Simulation summary

crystal	case	functional	remark	result
non-crystalline In–Ga–Zn oxide with [In]:[Ga]:[Zn] = 3:2:1	O atom (neighbours Zn at 1.99 Å (which has 4 O), In at 2.16 Å (5 O), In at 2.17 Å (6 O), In at 2.46 Å (3 O); 2.4 Å from the defect) at an O vacancy (charge 0; the missing O was bonded to 3 In and 1 Ga; nearest metals In at 1.4 Å, Ga at 2.1 Å, In at 2.3 Å, In at 2.6 Å and Zn at 3.3 Å), broadening of 1 eV, energy axis shifted so the ZnO peak matches experiment	r2SCAN with a full core hole	such values missed their lab check; a learned potential made the glass; it may ionize in a larger cell	O K-edge XANES onset energy at σ = 0.25 Mb 531.31 eV; O K-edge absorption centroid position in the 528–548 eV window 538.04 eV; E_peak of the O K-edge absorption (single peak) 533.5 eV
non-crystalline In–Ga–Zn oxide with [In]:[Ga]:[Zn] = 1:3:2	O atom (neighbours Ga at 1.93 Å (which has 4 O), Ga at 1.93 Å (4 O), Zn at 1.99 Å (4 O), Zn at 2.16 Å (4 O); 1.76 Å from the defect) at an O vacancy (charge +2; the missing O was bonded to 1 In, 1 Ga and 2 Zn; nearest metals Ga at 2.0 Å, Zn at 2.1 Å, Zn at 2.5 Å, In at 2.7 Å and Ga at 3.5 Å), broadening of 1 eV, energy axis shifted so the ZnO peak matches experiment	r2SCAN with a full core hole	such values missed their lab check; a learned potential made the glass; includes a lasting rearrangement of the glass	O K-edge XANES onset energy at σ = 0.25 Mb 532.85 eV; O K-edge absorption centroid position in the 528–548 eV window 538.68 eV; 1st peak energy in O K-XANES (of 3 peaks) 535.2 eV; O K-edge photoabsorption peak location (no. 2 of 3) 538.0 eV; energy of the 3rd of 3 peaks in the O K-edge XAS spectrum 545.0 eV
low-density amorphous InGaZnO4 (5.24 g/cm³)	O atom (neighbours Ga at 1.82 Å (which has 4 O), Ga at 1.91 Å (4 O), Ga at 1.92 Å (4 O); 1.84 Å from the defect) at an O vacancy (charge +2; the missing O was bonded to 1 In and 2 Ga; nearest metals Ga at 1.9 Å, Ga at 2.2 Å, In at 2.7 Å, Ga at 3.2 Å and Zn at 3.5 Å), broadening of 1 eV, energy axis shifted so the ZnO peak matches experiment	r2SCAN with half a core hole	such values missed their lab check; a learned potential made the glass	O K-edge XANES onset energy at σ = 0.25 Mb 532.43 eV; O K-edge absorption centroid position in the 528–548 eV window 539.52 eV; 1st peak energy in O K-XANES (of 3 peaks) 535.1 eV; O K-edge photoabsorption peak location (no. 2 of 3) 538.9 eV; energy of the 3rd of 3 peaks in the O K-edge XAS spectrum 542.6 eV
a-In-Zn-O (cation ratio In:Zn = 2:1)	O atom (of a hydroxyl; neighbours In at 2.19 Å (which has 6 O), In at 2.22 Å (6 O), In at 2.25 Å (6 O); H at 1.012 Å; 1.01 Å from the defect) at interstitial H (charge +1; as a hydroxyl; nearest metals In at 2.6 Å, In at 2.7 Å, In at 2.8 Å, In at 2.9 Å and In at 3.0 Å), broadening of 1 eV, energy axis shifted so the ZnO peak matches experiment	r2SCAN with half a core hole	such values missed their lab check; a learned potential made the glass	O K-edge XANES onset energy at σ = 0.25 Mb 533.19 eV; O K-edge absorption centroid position in the 528–548 eV window 540.19 eV; 1st peak energy in O K-XANES (of 2 peaks) 535.3 eV; O K-edge photoabsorption peak location (no. 2 of 2) 541.9 eV
a-Ga-Zn-O (cation ratio Ga:Zn = 1:1)	O atom (neighbours Ga at 1.79 Å (which has 4 O), Zn at 1.96 Å (4 O), Zn at 1.99 Å (4 O)), defect-free, melt-quenched sample 4, broadened by 1 eV, energy scale aligned to the experimental peak of ZnO	r2SCAN with half a core hole	such values missed their lab check; a learned potential made the glass	O K-edge XANES onset energy at σ = 0.25 Mb 532.00 eV; O K-edge absorption centroid position in the 528–548 eV window 538.91 eV; 1st peak energy in O K-XANES (of 3 peaks) 535.2 eV; O K-edge photoabsorption peak location (no. 2 of 3) 538.3 eV; energy of the 3rd of 3 peaks in the O K-edge XAS spectrum 543.6 eV
a-In-Zn-O (cation ratio In:Zn = 1:2)	O atom (of a hydroxyl; neighbours In at 2.12 Å (which has 6 O), In at 2.14 Å (6 O); H at 0.978 Å; 0.98 Å from the defect) at interstitial H (charge +1; as a hydroxyl; nearest metals Zn at 2.3 Å, In at 2.5 Å, In at 2.6 Å, In at 2.8 Å and In at 2.9 Å), broadening of 1 eV, energy axis shifted so the ZnO peak matches experiment	r2SCAN with a full core hole	such values missed their lab check; a learned potential made the glass	O K-edge XANES onset energy at σ = 0.25 Mb 533.08 eV; O K-edge absorption centroid position in the 528–548 eV window 539.37 eV; 1st peak energy in O K-XANES (of 4 peaks) 534.5 eV; O K-edge photoabsorption peak location (no. 2 of 4) 536.4 eV; energy of the 3rd of 4 peaks in the O K-edge XAS spectrum 537.7 eV; 4th peak energy in O K-XANES (of 4 peaks) 540.0 eV
a-In-Ga-O (cation ratio In:Ga = 1:2)	O atom (of a hydroxyl; neighbours Ga at 1.85 Å (which has 4 O), In at 2.35 Å (6 O), In at 2.49 Å (6 O); H at 1.013 Å; 1.01 Å from the defect) at interstitial H (charge +1; as a hydroxyl; nearest metals Ga at 2.4 Å, In at 2.8 Å, Ga at 2.8 Å, In at 3.0 Å and Ga at 3.1 Å), broadening of 1 eV, energy axis shifted so the ZnO peak matches experiment	r2SCAN with a full core hole	such values missed their lab check; a learned potential made the glass	O K-edge XANES onset energy at σ = 0.25 Mb 533.39 eV; O K-edge absorption centroid position in the 528–548 eV window 539.54 eV; 1st peak energy in O K-XANES (of 5 peaks) 535.4 eV; O K-edge photoabsorption peak location (no. 2 of 5) 538.0 eV; energy of the 3rd of 5 peaks in the O K-edge XAS spectrum 540.0 eV; 4th peak energy in O K-XANES (of 5 peaks) 542.7 eV
a-Ga-Zn-O (cation ratio Ga:Zn = 5:1)	O atom (neighbours Ga at 1.84 Å (which has 4 O), Ga at 2.01 Å (4 O), Zn at 2.05 Å (5 O), Ga at 2.23 Å (5 O); 2.58 Å from the defect) at an O vacancy (charge +2; the missing O was bonded to 3 Ga; nearest metals Ga at 2.1 Å, Ga at 2.6 Å, Ga at 2.7 Å, Ga at 2.9 Å and Ga at 3.8 Å), broadening of 1 eV, energy axis shifted so the ZnO peak matches experiment	r2SCAN with a full core hole	such values missed their lab check; a learned potential made the glass; includes a lasting rearrangement of the glass	O K-edge XANES onset energy at σ = 0.25 Mb 532.27 eV; O K-edge absorption centroid position in the 528–548 eV window 538.61 eV; 1st peak energy in O K-XANES (of 2 peaks) 534.6 eV; O K-edge photoabsorption peak location (no. 2 of 2) 537.7 eV
non-crystalline In–Ga–Zn oxide with [In]:[Ga]:[Zn] = 1:4:1	O atom (neighbours Ga at 1.89 Å (which has 4 O), Ga at 1.98 Å (4 O), Ga at 1.98 Å (4 O), In at 2.57 Å (5 O); 2.51 Å from the defect) at an O vacancy (charge +2; the missing O was bonded to 2 In and 1 Ga; nearest metals Ga at 2.2 Å, In at 2.5 Å, In at 2.6 Å, Ga at 3.1 Å and In at 3.4 Å), broadening of 1 eV, energy axis shifted so the ZnO peak matches experiment	LAK with a full core hole on r2SCAN geometries	such values missed their lab check; a learned potential made the glass	O K-edge XANES onset energy at σ = 0.25 Mb 532.88 eV; O K-edge absorption centroid position in the 528–548 eV window 538.28 eV; 1st peak energy in O K-XANES (of 2 peaks) 535.2 eV; O K-edge photoabsorption peak location (no. 2 of 2) 538.1 eV
non-crystalline In–Ga–Zn oxide with [In]:[Ga]:[Zn] = 2:3:1	mean spectrum of 8 random O atoms, defect-free, melt-quenched sample 3, broadened by 1 eV, energy scale aligned to the experimental peak of ZnO	r2SCAN with half a core hole	such values missed their lab check; a learned potential made the glass	O K-edge XANES onset energy at σ = 0.25 Mb 531.90 eV; O K-edge absorption centroid position in the 528–548 eV window 538.97 eV; E_peak of the O K-edge absorption (single peak) 538.5 eV
non-crystalline In–Ga–Zn oxide with [In]:[Ga]:[Zn] = 5:1:3	O atom (neighbours Zn at 1.92 Å (which has 4 O), In at 2.06 Å (5 O), In at 2.18 Å (5 O), In at 2.59 Å (4 O); 3.6 Å from the defect) at an O vacancy (charge 0; the missing O was bonded to 2 In, 1 Ga and 1 Zn; nearest metals In at 1.7 Å, In at 1.9 Å, Zn at 2.6 Å, Ga at 3.2 Å and Ga at 3.3 Å), broadening of 1 eV, energy axis shifted so the ZnO peak matches experiment	r2SCAN with a full core hole	such values missed their lab check; a learned potential made the glass	O K-edge XANES onset energy at σ = 0.25 Mb 530.89 eV; O K-edge absorption centroid position in the 528–548 eV window 538.50 eV; 1st peak energy in O K-XANES (of 4 peaks) 534.0 eV; O K-edge photoabsorption peak location (no. 2 of 4) 537.6 eV; energy of the 3rd of 4 peaks in the O K-edge XAS spectrum 540.5 eV; 4th peak energy in O K-XANES (of 4 peaks) 545.2 eV
a-Ga-Zn-O (cation ratio Ga:Zn = 1:5)	O atom (neighbours Ga at 1.92 Å (which has 5 O), Zn at 1.95 Å (4 O), Zn at 2.02 Å (4 O), Zn at 2.15 Å (5 O)), defect-free, melt-quenched sample 1, broadened by 1 eV, energy scale aligned to the experimental peak of ZnO	LAK with a full core hole on r2SCAN geometries	such values missed their lab check; a learned potential made the glass	O K-edge XANES onset energy at σ = 0.25 Mb 532.32 eV; O K-edge absorption centroid position in the 528–548 eV window 538.42 eV; 1st peak energy in O K-XANES (of 2 peaks) 535.1 eV; O K-edge photoabsorption peak location (no. 2 of 2) 541.1 eV
a-Ga-Zn-O (cation ratio Ga:Zn = 2:1)	O atom (neighbours Ga at 1.84 Å (which has 4 O), Ga at 1.86 Å (4 O), Zn at 1.91 Å (4 O)), defect-free, melt-quenched sample 1, broadened by 1 eV, energy scale aligned to the experimental peak of ZnO	r2SCAN with a full core hole	such values missed their lab check; a learned potential made the glass	O K-edge XANES onset energy at σ = 0.25 Mb 533.00 eV; O K-edge absorption centroid position in the 528–548 eV window 538.60 eV; E_peak of the O K-edge absorption (single peak) 536.4 eV
a-Ga-Zn-O (cation ratio Ga:Zn = 1:2)	O atom (neighbours Ga at 1.77 Å (which has 3 O), Zn at 1.98 Å (4 O), Zn at 2.04 Å (4 O); 3.35 Å from the defect) at an O vacancy (charge +2; the missing O was bonded to 1 Ga and 2 Zn; nearest metals Zn at 1.7 Å, Ga at 2.6 Å, Zn at 3.1 Å, Zn at 3.2 Å and Ga at 3.3 Å), broadening of 1 eV, energy axis shifted so the ZnO peak matches experiment	r2SCAN with a full core hole	such values missed their lab check; a learned potential made the glass	O K-edge XANES onset energy at σ = 0.25 Mb 530.85 eV; O K-edge absorption centroid position in the 528–548 eV window 538.14 eV; 1st peak energy in O K-XANES (of 5 peaks) 531.4 eV; O K-edge photoabsorption peak location (no. 2 of 5) 533.3 eV; energy of the 3rd of 5 peaks in the O K-edge XAS spectrum 535.9 eV; 4th peak energy in O K-XANES (of 5 peaks) 542.6 eV
amorphous In-Ga oxide (In:Ga = 1:5)	O atom (of a hydroxyl; neighbours Ga at 1.88 Å (which has 4 O), In at 2.14 Å (6 O); H at 0.973 Å; 0.97 Å from the defect) at interstitial H (charge +1; as a hydroxyl; nearest metals Ga at 2.4 Å, Ga at 2.6 Å, In at 2.7 Å, Ga at 2.9 Å and Ga at 3.6 Å), 1 eV broadening, energy scale calibrated to ZnO's measured peak	LAK with a full core hole on r2SCAN geometries	such values missed their lab check; a learned potential made the glass	O K-edge XANES onset energy at σ = 0.25 Mb 534.23 eV; O K-edge absorption centroid position in the 528–548 eV window 539.47 eV; 1st peak energy in O K-XANES (of 2 peaks) 536.2 eV; O K-edge photoabsorption peak location (no. 2 of 2) 539.5 eV
non-crystalline In–Ga–Zn oxide with [In]:[Ga]:[Zn] = 2:1:3	O atom (neighbours Zn at 1.87 Å (which has 3 O), In at 2.17 Å (6 O), In at 2.20 Å (5 O), In at 2.25 Å (5 O); 2.56 Å from the defect) at an O vacancy (charge +2; the missing O was bonded to 2 In, 1 Ga and 1 Zn; nearest metals In at 2.4 Å, In at 2.5 Å, Zn at 2.6 Å, Ga at 2.8 Å and Zn at 2.9 Å), broadening of 1 eV, energy axis shifted so the ZnO peak matches experiment	LAK with a full core hole on r2SCAN geometries	such values missed their lab check; a learned potential made the glass	O K-edge XANES onset energy at σ = 0.25 Mb 531.99 eV; O K-edge absorption centroid position in the 528–548 eV window 538.47 eV; 1st peak energy in O K-XANES (of 3 peaks) 533.3 eV; O K-edge photoabsorption peak location (no. 2 of 3) 536.6 eV; energy of the 3rd of 3 peaks in the O K-edge XAS spectrum 540.8 eV
non-crystalline In–Ga–Zn oxide with [In]:[Ga]:[Zn] = 2:1:2	O atom (neighbours Ga at 1.87 Å (which has 4 O), In at 2.08 Å (5 O), In at 2.19 Å (6 O); 3.76 Å from the defect) at an O vacancy (charge 0; the missing O was bonded to 2 In, 1 Ga and 1 Zn; nearest metals Zn at 1.5 Å, Ga at 1.6 Å, In at 2.7 Å, In at 2.7 Å and Zn at 3.2 Å), broadening of 1 eV, energy axis shifted so the ZnO peak matches experiment	r2SCAN with a full core hole	such values missed their lab check; a learned potential made the glass	O K-edge XANES onset energy at σ = 0.25 Mb 531.65 eV; O K-edge absorption centroid position in the 528–548 eV window 538.36 eV; 1st peak energy in O K-XANES (of 3 peaks) 533.8 eV; O K-edge photoabsorption peak location (no. 2 of 3) 537.7 eV; energy of the 3rd of 3 peaks in the O K-edge XAS spectrum 546.4 eV
a-In-Ga-O (cation ratio In:Ga = 2:1)	O atom (neighbours Ga at 1.91 Å (which has 6 O), Ga at 1.93 Å (5 O), In at 2.16 Å (5 O)), defect-free, melt-quenched sample 2, broadened by 1 eV, energy scale aligned to the experimental peak of ZnO	r2SCAN with a full core hole	such values missed their lab check; a learned potential made the glass	O K-edge XANES onset energy at σ = 0.25 Mb 531.99 eV; O K-edge absorption centroid position in the 528–548 eV window 538.96 eV; 1st peak energy in O K-XANES (of 2 peaks) 534.0 eV; O K-edge photoabsorption peak location (no. 2 of 2) 539.4 eV
amorphous In-Ga-Zn oxide (In:Ga:Zn = 1:2:1)	O atom (neighbours Ga at 1.82 Å (which has 4 O), Ga at 1.84 Å (5 O), Ga at 2.08 Å (5 O)), defect-free, quenched sample 6, 1 eV broadening, energy scale calibrated to ZnO's measured peak	r2SCAN with half a core hole	such values missed their lab check; a learned potential made the glass	O K-edge XANES onset energy at σ = 0.25 Mb 532.95 eV; O K-edge absorption centroid position in the 528–548 eV window 539.46 eV; 1st peak energy in O K-XANES (of 2 peaks) 537.2 eV; O K-edge photoabsorption peak location (no. 2 of 2) 545.2 eV
amorphous In-Zn oxide (In:Zn = 1:1)	O atom (of a hydroxyl; neighbours In at 2.19 Å (which has 5 O), In at 2.27 Å (6 O), In at 2.29 Å (6 O); H at 0.987 Å; 0.99 Å from the defect) at interstitial H (charge +1; as a hydroxyl; nearest metals In at 2.6 Å, In at 2.7 Å, In at 2.8 Å, Zn at 3.0 Å and In at 3.1 Å), 1 eV broadening, energy scale calibrated to ZnO's measured peak	r2SCAN with a full core hole	such values missed their lab check; a learned potential made the glass	O K-edge XANES onset energy at σ = 0.25 Mb 533.04 eV; O K-edge absorption centroid position in the 528–548 eV window 539.41 eV; 1st peak energy in O K-XANES (of 3 peaks) 534.6 eV; O K-edge photoabsorption peak location (no. 2 of 3) 536.8 eV; energy of the 3rd of 3 peaks in the O K-edge XAS spectrum 540.7 eV
glassy Ga2O3	O atom (neighbours Ga at 1.84 Å (which has 4 O), Ga at 1.86 Å (4 O), Ga at 1.98 Å (3 O); 2.16 Å from the defect) at an O vacancy (charge 0; the missing O was bonded to 3 Ga; nearest metals Ga at 1.4 Å, Ga at 1.6 Å, Ga at 2.3 Å, Ga at 3.1 Å and Ga at 3.6 Å), broadening of 1 eV, energy axis shifted so the ZnO peak matches experiment	r2SCAN with half a core hole	such values missed their lab check; a learned potential made the glass	O K-edge XANES onset energy at σ = 0.25 Mb 532.78 eV; O K-edge absorption centroid position in the 528–548 eV window 539.16 eV; 1st peak energy in O K-XANES (of 3 peaks) 534.8 eV; O K-edge photoabsorption peak location (no. 2 of 3) 538.1 eV; energy of the 3rd of 3 peaks in the O K-edge XAS spectrum 542.4 eV
amorphous In-Ga-Zn oxide (In:Ga:Zn = 4:1:1)	O atom (of a hydroxyl; neighbours In at 2.16 Å (which has 6 O), In at 2.23 Å (5 O), In at 2.51 Å (6 O); H at 0.988 Å; 0.99 Å from the defect) at interstitial H (charge +1; as a hydroxyl; nearest metals Ga at 2.6 Å, In at 2.6 Å, In at 2.8 Å, In at 3.0 Å and In at 3.3 Å), 1 eV broadening, energy scale calibrated to ZnO's measured peak	r2SCAN with half a core hole	such values missed their lab check; a learned potential made the glass; the structure isn't a minimum in HSE06; includes a lasting rearrangement of the glass	O K-edge XANES onset energy at σ = 0.25 Mb 532.92 eV; O K-edge absorption centroid position in the 528–548 eV window 539.83 eV; 1st peak energy in O K-XANES (of 2 peaks) 534.8 eV; O K-edge photoabsorption peak location (no. 2 of 2) 539.8 eV
non-crystalline In–Ga–Zn oxide with [In]:[Ga]:[Zn] = 3:1:2	O atom (neighbours Zn at 1.92 Å (which has 4 O), Ga at 1.92 Å (5 O), In at 2.05 Å (6 O)), defect-free, melt-quenched sample 5, broadened by 1 eV, energy scale aligned to the experimental peak of ZnO	r2SCAN with a full core hole	such values missed their lab check; a learned potential made the glass	O K-edge XANES onset energy at σ = 0.25 Mb 531.57 eV; O K-edge absorption centroid position in the 528–548 eV window 538.55 eV; 1st peak energy in O K-XANES (of 3 peaks) 533.4 eV; O K-edge photoabsorption peak location (no. 2 of 3) 538.8 eV; energy of the 3rd of 3 peaks in the O K-edge XAS spectrum 540.6 eV
non-crystalline In–Ga–Zn oxide with [In]:[Ga]:[Zn] = 4:2:3	O atom (of a hydroxyl; neighbours In at 2.15 Å (which has 5 O), In at 2.34 Å (6 O), In at 2.52 Å (5 O); H at 0.978 Å; 0.98 Å from the defect) at interstitial H (charge +1; as a hydroxyl; nearest metals In at 2.6 Å, In at 2.7 Å, In at 2.8 Å, In at 2.9 Å and Ga at 3.1 Å), broadening of 1 eV, energy axis shifted so the ZnO peak matches experiment	r2SCAN with half a core hole	such values missed their lab check; a learned potential made the glass	O K-edge XANES onset energy at σ = 0.25 Mb 533.13 eV; O K-edge absorption centroid position in the 528–548 eV window 539.55 eV; 1st peak energy in O K-XANES (of 3 peaks) 535.0 eV; O K-edge photoabsorption peak location (no. 2 of 3) 538.1 eV; energy of the 3rd of 3 peaks in the O K-edge XAS spectrum 546.9 eV
non-crystalline In–Ga–Zn oxide with [In]:[Ga]:[Zn] = 1:1:2	O atom (neighbours Zn at 1.90 Å (which has 4 O), Zn at 1.93 Å (4 O), In at 2.14 Å (5 O)), defect-free, melt-quenched sample 5, broadened by 1 eV, energy scale aligned to the experimental peak of ZnO	LAK with a full core hole on r2SCAN geometries	such values missed their lab check; a learned potential made the glass	O K-edge XANES onset energy at σ = 0.25 Mb 531.08 eV; O K-edge absorption centroid position in the 528–548 eV window 538.13 eV; 1st peak energy in O K-XANES (of 2 peaks) 534.1 eV; O K-edge photoabsorption peak location (no. 2 of 2) 536.9 eV
a-In-Ga-O (cation ratio In:Ga = 1:1)	O atom (neighbours Ga at 1.93 Å (which has 5 O), In at 2.05 Å (5 O), In at 2.17 Å (6 O)), defect-free, melt-quenched sample 7, broadened by 1 eV, energy scale aligned to the experimental peak of ZnO	LAK with a full core hole on r2SCAN geometries	such values missed their lab check; a learned potential made the glass	O K-edge XANES onset energy at σ = 0.25 Mb 531.10 eV; O K-edge absorption centroid position in the 528–548 eV window 538.39 eV; 1st peak energy in O K-XANES (of 3 peaks) 532.9 eV; O K-edge photoabsorption peak location (no. 2 of 3) 537.5 eV; energy of the 3rd of 3 peaks in the O K-edge XAS spectrum 546.0 eV
non-crystalline In–Ga–Zn oxide with [In]:[Ga]:[Zn] = 2:1:1	O atom (neighbours Ga at 1.83 Å (which has 4 O), Zn at 2.05 Å (4 O), In at 2.10 Å (6 O), Ga at 2.25 Å (5 O)), defect-free, melt-quenched sample 6, broadened by 1 eV, energy scale aligned to the experimental peak of ZnO	r2SCAN with half a core hole	such values missed their lab check; a learned potential made the glass	O K-edge XANES onset energy at σ = 0.25 Mb 532.31 eV; O K-edge absorption centroid position in the 528–548 eV window 538.91 eV; 1st peak energy in O K-XANES (of 2 peaks) 535.0 eV; O K-edge photoabsorption peak location (no. 2 of 2) 539.0 eV
glassy In2O3	O atom (of a hydroxyl; neighbours In at 2.11 Å (which has 6 O), In at 2.20 Å (6 O), In at 2.33 Å (6 O); H at 0.974 Å; 0.97 Å from the defect) at interstitial H (charge +1; as a hydroxyl; nearest metals In at 2.5 Å, In at 2.6 Å, In at 2.6 Å, In at 3.0 Å and In at 3.4 Å), broadening of 1 eV, energy axis shifted so the ZnO peak matches experiment	LAK with a full core hole on r2SCAN geometries	such values missed their lab check; a learned potential made the glass	O K-edge XANES onset energy at σ = 0.25 Mb 533.98 eV; O K-edge absorption centroid position in the 528–548 eV window 539.18 eV; 1st peak energy in O K-XANES (of 2 peaks) 536.2 eV; O K-edge photoabsorption peak location (no. 2 of 2) 541.9 eV
a-In-Zn-O (cation ratio In:Zn = 1:5)	O atom (neighbours Zn at 1.88 Å (which has 4 O), Zn at 1.94 Å (4 O), Zn at 2.02 Å (4 O), In at 2.15 Å (6 O)), defect-free, melt-quenched sample 4, broadened by 1 eV, energy scale aligned to the experimental peak of ZnO	LAK with a full core hole on r2SCAN geometries	such values missed their lab check; a learned potential made the glass	O K-edge XANES onset energy at σ = 0.25 Mb 532.24 eV; O K-edge absorption centroid position in the 528–548 eV window 538.69 eV; 1st peak energy in O K-XANES (of 2 peaks) 535.1 eV; O K-edge photoabsorption peak location (no. 2 of 2) 537.8 eV